Calculated properties

Pt$_2$Cu [Cmcm] | MEAM (force field) | volume: 14.1 Å³ per atom